Simulation summary

formula	space group	case	functional	remark	result	measured
WAlC2	P3m1	-	WC	-	density of states within about 0.2 eV of the Fermi level 0.430 states/eV per atom; mean Fermi velocity 3.240 10⁵ m/s	-
fluorite-type AuGa2	-	-	DFT (r2SCAN)	-	density of states within about 0.2 eV of the Fermi level 0.292 states/eV per atom; mean Fermi velocity 11.58 10⁵ m/s; Drude plasma energy (mean over directions) 7.727 eV; resistivity times mean free path, ρλ (mean over directions) 10.51 10⁻¹⁶ Ω m²	-
Pd2Si	Fm-3m	-	DFT-PBE	-	density of states within about 0.2 eV of the Fermi level 0.414 states/eV per atom; mean Fermi velocity 7.198 10⁵ m/s	-
AuTa	P4/mmm	-	DFT-PBE	-	density of states within about 0.2 eV of the Fermi level 0.685 states/eV per atom; mean Fermi velocity 6.154 10⁵ m/s	-
Cr	Im-3m	at 2 GPa	DFT-PBEsol	-	density of states within about 0.2 eV of the Fermi level 0.683 states/eV per atom; mean Fermi velocity 5.414 10⁵ m/s; shear modulus (Hill average) 132.7 GPa; Young's modulus (Hill average) 346.0 GPa; elastic constant C11 545.2 GPa; elastic constant C12 167.3 GPa	Cr (bcc, Im-3m) at ambient pressure: shear modulus = 115.3 GPa, Young's modulus = 279 GPa, C11 = 350 GPa, C12 = 67.8 GPa (single crystal, 298 K)
VC2	P6/mmm	keeping the VB2 lattice	WC	-	density of states within about 0.2 eV of the Fermi level 0.665 states/eV per atom; mean Fermi velocity 5.463 10⁵ m/s; largest spin moment on one atom 0.000 μB	-
SrMgGe	P-6m2	-	DFT-PBE	-	density of states within about 0.2 eV of the Fermi level 0.486 states/eV per atom; mean Fermi velocity 2.852 10⁵ m/s	-
TiAg2In	Fm-3m	-	DFT-PBEsol	-	density of states within about 0.2 eV of the Fermi level 0.590 states/eV per atom; mean Fermi velocity 3.772 10⁵ m/s; shear modulus (Hill average) 27.09 GPa; Young's modulus (Hill average) 75.56 GPa; elastic constant C11 123.2 GPa; elastic constant C12 117.9 GPa	-
SrSi	Cmcm	on the lattice of CaSi	DFT (r2SCAN)	-	density of states within about 0.2 eV of the Fermi level 0.272 states/eV per atom; mean Fermi velocity 3.752 10⁵ m/s; Drude plasma energy (mean over directions) 2.253 eV; resistivity times mean free path, ρλ (mean over directions) 44.56 10⁻¹⁶ Ω m²	-
AgBaAs	P-6m2	-	MS2	-	density of states within about 0.2 eV of the Fermi level 0.159 states/eV per atom; mean Fermi velocity 2.037 10⁵ m/s	-
hcp yttrium	-	-	DFT (r2SCAN)	-	density of states within about 0.2 eV of the Fermi level 1.864 states/eV per atom	-
MoPdSi2	P4/mmm	-	DFT (LDA)	-	density of states within about 0.2 eV of the Fermi level 0.552 states/eV per atom; mean Fermi velocity 3.936 10⁵ m/s	-
AgCuRu	P3m1	-	DFT (LDA)	-	density of states within about 0.2 eV of the Fermi level 0.910 states/eV per atom; mean Fermi velocity 4.093 10⁵ m/s; Drude plasma energy (mean over directions) 6.435 eV; Drude plasma energy (in the basal plane) 7.024 eV; Drude plasma energy (along c) 5.055 eV; resistivity times mean free path, ρλ (mean over directions) 6.598 10⁻¹⁶ Ω m²	-
TiRu2Ga	P4/mmm	-	DFT-PBEsol	-	density of states within about 0.2 eV of the Fermi level 0.605 states/eV per atom; mean Fermi velocity 3.953 10⁵ m/s; shear modulus (Hill average) 99.34 GPa; Young's modulus (Hill average) 261.1 GPa; elastic constant C11 352.3 GPa; elastic constant C12 179.0 GPa	-
MgCNi3	Pm-3m	-2.4% biaxial strain in the (001) plane	PW91	-	density of states within about 0.2 eV of the Fermi level 0.846 states/eV per atom; energy relative to the unstrained cell 14.99 meV/atom; mean in-plane stress, positive in tension -9.369 GPa	-
C15 HfW2	Fd-3m	+1% uniaxial strain along [111]	DFT (r2SCAN)	-	density of states within about 0.2 eV of the Fermi level 0.387 states/eV per atom; energy relative to the unstrained cell 1.603 meV/atom; uniaxial stress, positive in tension 2.867 GPa	-
Ca3GeP	Pm-3m	-	DFT-PBE	-	density of states within about 0.2 eV of the Fermi level 0.919 states/eV per atom	-
RuAl6	R-3	-	DFT-PBEsol	-	density of states within about 0.2 eV of the Fermi level 0.269 states/eV per atom; shear modulus (Hill average) 69.34 GPa; Young's modulus (Hill average) 174.9 GPa; elastic constant C11 220.0 GPa; elastic constant C12 96.44 GPa; elastic constant C13 67.64 GPa	-
ordered Hf0.5Zr0.5C	I4_1/amd	-	DFT (LDA)	-	density of states within about 0.2 eV of the Fermi level 0.138 states/eV per atom	-
Lu (lutetium)	P6_3/mmc	+3% biaxial strain parallel to (0001)	DFT-PBE	-	density of states within about 0.2 eV of the Fermi level 1.732 states/eV per atom; mean Fermi velocity 2.948 10⁵ m/s; energy relative to the unstrained cell 16.09 meV/atom; mean in-plane stress, positive in tension 2.959 GPa	-
D022 titanium trialuminide	I4/mmm	uniaxially strained by +2% along [110]	PW91	-	density of states within about 0.2 eV of the Fermi level 0.471 states/eV per atom; mean Fermi velocity 4.350 10⁵ m/s	-
rock-salt yttrium arsenide	-	-	DFT-PBEsol	-	density of states within about 0.2 eV of the Fermi level 0.117 states/eV per atom; Drude plasma energy (mean over directions) 2.538 eV; resistivity times mean free path, ρλ (mean over directions) 55.60 10⁻¹⁶ Ω m²	-
gray antimony (Sb)	-	+1% biaxial strain parallel to (0001)	DFT (r2SCAN)	doubtful: the k-mesh, or the interpolation on it, may be too coarse	density of states within about 0.2 eV of the Fermi level 0.062 states/eV per atom	-
NiAgRh2	I4/mmm	on the lattice of NiAgCu2	DFT-PBE	-	density of states within about 0.2 eV of the Fermi level 1.481 states/eV per atom; mean Fermi velocity 2.926 10⁵ m/s; spin polarisation near the Fermi level 4.84 %; largest spin moment on one atom 0.118 μB	-